Ta4TiN5 in P-6m2 by GGA-PBEsol -> density of electronic states g(E) within roughly 0.2 eV on either side of the Fermi level 0.310 states/eV per atom, polycrystalline shear modulus in the Voigt-Reuss-Hill approximation 236.4 GPa, aggregate Young's modulus Y (VRH) 576.5 GPa, elastic constant C11 649.4 GPa, elastic constant C12 195.8 GPa, elastic constant C13 140.5 GPa
Zr2N in P-3m1 by HSE12s+SOC -> density of electronic states g(E) within roughly 0.2 eV on either side of the Fermi level 0.751 states/eV per atom, Fermi-surface average of v_F 3.044 10⁵ m/s
HfTaCd in P4/nmm by HSE -> density of electronic states g(E) within roughly 0.2 eV on either side of the Fermi level 0.443 states/eV per atom
AlPt3 in Pm-3m by LDA+SOC -> density of electronic states g(E) within roughly 0.2 eV on either side of the Fermi level 0.652 states/eV per atom, Fermi-surface average of v_F 3.522 10⁵ m/s
V3Mo5 in Im-3m by r²SCAN -> density of electronic states g(E) within roughly 0.2 eV on either side of the Fermi level 0.520 states/eV per atom
Fe2CoGe in P4/mmm, -1% biaxial strain in the (100) plane by HISS -> density of electronic states g(E) within roughly 0.2 eV on either side of the Fermi level 0.278 states/eV per atom, near-E_F spin polarization -20.19 %, maximum atom-resolved spin moment 3.268 Bohr magnetons, strain energy E_s 1.481 meV per atom, mean in-plane stress σ_∥ (positive = tensile) -2.110 GPa
CsNaHgF6 in P3m1 by HSE (remark: doubtful: the average over energy may be far from the value at the Fermi level itself, and can even change the other way) -> density of electronic states g(E) within roughly 0.2 eV on either side of the Fermi level 0.800 states/eV per atom
SrAlGa4 in P6/mmm, on the lattice of SrMgGa4 by r²SCAN+SOC -> density of electronic states g(E) within roughly 0.2 eV on either side of the Fermi level 0.320 states/eV per atom
Mg2PtSi in P6_3/mmc by r²SCAN+D3(BJ)-ATM -> density of electronic states g(E) within roughly 0.2 eV on either side of the Fermi level 0.221 states/eV per atom
Y2CrN in R-3m by DFT-LDA -> density of electronic states g(E) within roughly 0.2 eV on either side of the Fermi level 1.020 states/eV per atom, Fermi-surface average of v_F 2.131 10⁵ m/s, near-E_F spin polarization -17.08 %, maximum atom-resolved spin moment 3.573 Bohr magnetons
Ti6N in P-31m, +1% biaxial strain in the (0001) plane by MS2 -> density of electronic states g(E) within roughly 0.2 eV on either side of the Fermi level 0.747 states/eV per atom
MgScCu4 in F-43m, +2% uniaxial strain along [111] by r²SCAN -> density of electronic states g(E) within roughly 0.2 eV on either side of the Fermi level 0.495 states/eV per atom, strain energy E_s 3.208 meV per atom, uniaxial stress σ (positive in tension) 3.449 GPa
ScLa2Y in I-4m2 by mBEEF (remark: doubtful: the average over energy may be far from the value at the Fermi level itself, and can even change the other way) -> density of electronic states g(E) within roughly 0.2 eV on either side of the Fermi level 1.841 states/eV per atom
BaPt4Cd in F-43m, +2% biaxial strain in the (001) plane, other dimensions held by r²SCAN -> density of electronic states g(E) within roughly 0.2 eV on either side of the Fermi level 0.722 states/eV per atom, strain energy E_s 13.60 meV per atom, mean in-plane stress σ_∥ (positive = tensile) 5.305 GPa
Ta2PtGa3 in R-3m, on the lattice of Ta2PtCu3 by HISS -> density of electronic states g(E) within roughly 0.2 eV on either side of the Fermi level 0.256 states/eV per atom
hcp Rh in P63/mmc by rMS-RPBEl -> density of electronic states g(E) within roughly 0.2 eV on either side of the Fermi level 1.611 states/eV per atom, Fermi-surface average of v_F 4.142 10⁵ m/s
RuNi2Al3 in P4/mmm by AM05 -> density of electronic states g(E) within roughly 0.2 eV on either side of the Fermi level 0.379 states/eV per atom
YNiAuZn in R3m, +2.25% biaxial strain in the (0001) plane, other dimensions held by r²SCAN+SOC -> density of electronic states g(E) within roughly 0.2 eV on either side of the Fermi level 0.551 states/eV per atom, Fermi-surface average of v_F 5.342 10⁵ m/s, strain energy E_s 13.65 meV per atom, mean in-plane stress σ_∥ (positive = tensile) 5.020 GPa
V6GeSi in Pm-3 by DFT-LDA -> density of electronic states g(E) within roughly 0.2 eV on either side of the Fermi level 1.443 states/eV per atom
Ag2GaTlO4 in P-3m1 by WC -> density of electronic states g(E) within roughly 0.2 eV on either side of the Fermi level 0.219 states/eV per atom
In4Bi in P-3m1 by DFT-LDA -> density of electronic states g(E) within roughly 0.2 eV on either side of the Fermi level 0.415 states/eV per atom
Sc2N in I4_1/amd by HSE -> density of electronic states g(E) within roughly 0.2 eV on either side of the Fermi level 0.747 states/eV per atom
MoIr in P4/mmm by r²SCAN-L -> density of electronic states g(E) within roughly 0.2 eV on either side of the Fermi level 0.520 states/eV per atom, Fermi-surface average of v_F 7.270 10⁵ m/s
ScTaB2 in Amm2 by DFT-LDA -> density of electronic states g(E) within roughly 0.2 eV on either side of the Fermi level 0.525 states/eV per atom, Fermi-surface average of v_F 3.691 10⁵ m/s
NbPt2Cu in Pmmm by optB88-vdW -> density of electronic states g(E) within roughly 0.2 eV on either side of the Fermi level 0.556 states/eV per atom, Fermi-surface average of v_F 5.226 10⁵ m/s
HgPdAu6 in I4/mmm by SCAN (remark: doubtful) -> density of electronic states g(E) within roughly 0.2 eV on either side of the Fermi level 0.313 states/eV per atom
BaIrAs2 in R-3m by r²SCAN -> density of electronic states g(E) within roughly 0.2 eV on either side of the Fermi level 0.455 states/eV per atom, Fermi-surface average of v_F 4.768 10⁵ m/s, direction-averaged Drude plasma frequency 3.834 eV, bare in-plane plasma frequency ω_p,ab 4.245 eV, Drude plasma energy ħω_p along the c axis 2.837 eV, ⟨ρλ⟩ (orientational average) 18.36 10⁻¹⁶ Ω m²
CaPdGa6 in P4/mmm, on the lattice of CaPdAl6 by r²SCAN+rVV10+SOC -> density of electronic states g(E) within roughly 0.2 eV on either side of the Fermi level 0.277 states/eV per atom
PbHgSn2Se4 in Pmmm by r²SCAN+rVV10 -> density of electronic states g(E) within roughly 0.2 eV on either side of the Fermi level 0.134 states/eV per atom
NbPd in P4/nmm by MS-PBEl -> density of electronic states g(E) within roughly 0.2 eV on either side of the Fermi level 0.722 states/eV per atom, Fermi-surface average of v_F 3.908 10⁵ m/s
BaIr2Cu in R3m by MVS -> density of electronic states g(E) within roughly 0.2 eV on either side of the Fermi level 0.931 states/eV per atom, Fermi-surface average of v_F 2.475 10⁵ m/s
GeSeTe in C2/m by r²SCAN+rVV10+SOC -> density of electronic states g(E) within roughly 0.2 eV on either side of the Fermi level 0.345 states/eV per atom